Simulation summary

rhombohedral ScAlInGaO₆ (space group R3)
functional: rVV10
energy of mixing from Sc2InGaO6 and Al2InGaO6 in the R3 structure: -3.669 meV/atom